DFT results

compound & case & method & WBI(In–F, forming) \\
\hline
the second transition state in the aqueous cleavage of the In-O bond of InF2(H2O)-OIn(OH)2(H2O) (a cluster model of In2O3) by HF2⁻ & 3 further explicit waters, etchant at 1 mol/L, a path on which the metal first binds the new group; at this point: In-F forms & ωB97M-V/SMD//B3LYP-D4 & 0.09 \\